{"compound": "Ga at an Pd site in a-Pd80Si20", "system": "sample mean, one value per site", "method": "RPBE on r2SCAN geometries", "remark": "not checked against measurements; a learned potential made the glass; only 1 site gave a value; sites were chosen for an easy hop of the host's atom", "vacancy binding energy, E_b, with a neighbouring Pd vacancy (positive if attractive) [eV]": 0.04}